Calculated properties

MACE-MPA-0 (machine-learned potential) predicts that K1 La1 O6 Ti2 in I-42m has a ΔEf of -3.16 eV/atom.

DFT (PBEsol) predicts that Hf7NbN8 in C2/m has a volume of 11.3 Å3/atom.

LAK predicts that La2MoN2O2 in P-6m2 (at 6 GPa) has a density of states within about 0.2 eV of the Fermi energy of 0.123 states/eV per atom and a maximum local spin moment of 1.213 Bohr magnetons.

DFT (PBEsol) predicts that La3 O8 Re1 in Cmcm has a ΔEf of -2.91 eV/atom.